First-principles data

We ran r²SCAN+D3(BJ) on rhombohedral BiSe₃Sn (space group R-3) (-0.8% (0001) biaxial strain) and found that its strain energy is 1.024 meV per atom and its ⟨σ_∥⟩ (tension positive) is -0.675 GPa.